Compound	System	Theory	VBM depth below vacuum [eV]
InN	(11-20) facet, 3.5 Å film	LDA	5.7